Calculated properties

Crystal & Symmetry & Case & Method & Remark & Result \\
\hline
GaSiGe$_2$ & P1, no. 1 & neutral point defect $\mathrm{Ge_{i}}$, simulation box of 32 atoms & optB86b-vdW & - & DOS within ~0.4 eV of E$_F$ 0.365 states/eV per atom \\
ZrTi$_2$N$_3$ (zirconium titanium nitride) & I4/mmm, no. 139 & neutral point defect $\mathrm{H_{i}}$, simulation box of 30 atoms & GGA-PBE & - & DOS within ~0.4 eV of E$_F$ 0.390 states/eV per atom \\
RuCoSi & P-62m & - & GGA-PBE & - & DOS within ~0.4 eV of E$_F$ 1.054 states/eV per atom; spin polarization ratio near the Fermi energy -44.47 %; maximum site-projected spin moment 1.335 μ_B \\
rutile CrO$_2$ & P4$_2$/mnm, no. 136 & neutral point defect $\mathrm{V_{O}}$, simulation box of 24 atoms & GGA-PBEsol & - & DOS within ~0.4 eV of E$_F$ 0.364 states/eV per atom; spin polarization ratio near the Fermi energy 91.42 %; net μ$_{spin}$ per cell 18 μ_B; maximum site-projected spin moment 2.312 μ_B \\
HfTi$_3$Si$_8$ (hafnium titanium silicide) & C222, no. 21 & vanadium substituting for titanium (site 2 of 2), 1/6 substitution & GGA-PBE & - & DOS within ~0.4 eV of E$_F$ 0.305 states/eV per atom \\
ThCr2Si2-type Pd$_2$BaAs$_2$ & I4/mmm, no. 139 & neutral point defect $\mathrm{B_{i}}$, simulation box of 25 atoms & r²SCAN & doubtful: the average over energy may be far from the value at the Fermi level itself, and can even change the other way & DOS within ~0.4 eV of E$_F$ 0.401 states/eV per atom \\
GaAl$_3$As$_4$ (gallium aluminum arsenide) & C2/m, no. 12 & point defect $\mathrm{Se_{As}}$ (next to 3 Al and 3 Ga), 25% Se doping, -1.2% biaxial strain in the (11$\bar{2}$0) plane & GGA-PBEsol & - & DOS within ~0.4 eV of E$_F$ 0.186 states/eV per atom \\
Na-Hg compound Na$_3$Hg & I4/mmm, no. 139 & - & GGA-PBEsol & - & DOS within ~0.4 eV of E$_F$ 0.428 states/eV per atom \\
TaW$_3$Si$_8$ (tantalum tungsten silicide) & Pmmm, no. 47 & neutral point defect $\mathrm{V_{W}}$ (site 1 of 2), simulation box of 24 atoms & GGA-PBE & - & DOS within ~0.4 eV of E$_F$ 0.286 states/eV per atom \\
Hf2Al & I4/mcm & - & LDA & - & DOS within ~0.4 eV of E$_F$ 0.993 states/eV per atom \\
TiSnTe$_4$ (titanium tin telluride) & P3m1, no. 156 & - & PBE+D3(BJ) & - & DOS within ~0.4 eV of E$_F$ 0.607 states/eV per atom \\
C3GeSi6 & Cm & Al substituting for C (site 1 of 3), 1 in 9 & GGA-PBE & - & DOS within ~0.4 eV of E$_F$ 0.152 states/eV per atom \\
SnHfSe$_2$Te$_2$ & - & freestanding sheet & GGA-PBE & - & DOS within ~0.4 eV of E$_F$ 0.274 states/eV per atom \\
Ta$_3$Sb (tantalum antimonide) & Pm$\bar{3}$n, no. 223 & point defect $\mathrm{Pb_{Sb}}$, 1/8 substitution & GGA-PBEsol & - & DOS within ~0.4 eV of E$_F$ 0.517 states/eV per atom \\
OsRu$_3$B$_8$ (osmium ruthenium boride) & Amm2, no. 38 & neutral point defect $\mathrm{V_{Ru}}$ (site 2 of 2), simulation box of 36 atoms & LDA & - & DOS within ~0.4 eV of E$_F$ 0.217 states/eV per atom \\
Nb-Co compound NbCo$_2$ & R$\bar{3}$m, no. 166 & biaxially strained by +0.5% in the (111) plane & GGA-PBE & - & DOS within ~0.4 eV of E$_F$ 1.570 states/eV per atom \\
GeSi$_2$C$_2$Sn & P3m1, no. 156 & neutral point defect $\mathrm{V_{Ge}}$ (site 2 of 2), simulation box of 48 atoms & r²SCAN & - & DOS within ~0.4 eV of E$_F$ 0.076 states/eV per atom \\
Co-Ag compound Co$_3$Ag & Pm$\bar{3}$m, no. 221 & - & GGA-PBE & - & DOS within ~0.4 eV of E$_F$ 1.219 states/eV per atom; spin polarization ratio near the Fermi energy -76.33 %; Voigt–Reuss–Hill shear modulus 79.27 GPa; Young's modulus (Voigt–Reuss–Hill average) 205.6 GPa; largest normal-mode wavenumber at the simulation cell's Brillouin-zone center 244.9 1/cm; maximum site-projected spin moment 1.798 μ_B \\
Ir-Pt-Cu compound IrPt$_2$Cu$_3$ & P3m1, no. 156 & - & GGA-PBEsol & - & DOS within ~0.4 eV of E$_F$ 0.810 states/eV per atom; spin polarization ratio near the Fermi energy -2.87 %; maximum site-projected spin moment 0.381 μ_B \\
TiTaSi$_2$ (titanium tantalum silicide) & Immm, no. 71 & at a (010) biaxial strain of +1%, indices referred to the ordered structure's axes & GGA-PBEsol & - & DOS within ~0.4 eV of E$_F$ 0.519 states/eV per atom \\
Mo$_3$TiCN$_3$ & P3m1, no. 156 & point defect $\mathrm{B_{N}}$ (site 2 of 6), 5.56% B doping & GGA-PBE & - & DOS within ~0.4 eV of E$_F$ 0.438 states/eV per atom \\
Ga4N2PAs & P3m1 & - & rSCAN & - & DOS within ~0.4 eV of E$_F$ 0.072 states/eV per atom \\
Ge$_7$C & P$\bar{4}$3m, no. 215 & - & r²SCAN & - & DOS within ~0.4 eV of E$_F$ 0.077 states/eV per atom \\
NbMo2CN2 & P3m1 & neutral N interstitial, 24-atom cell & GGA-PBE & - & DOS within ~0.4 eV of E$_F$ 0.318 states/eV per atom \\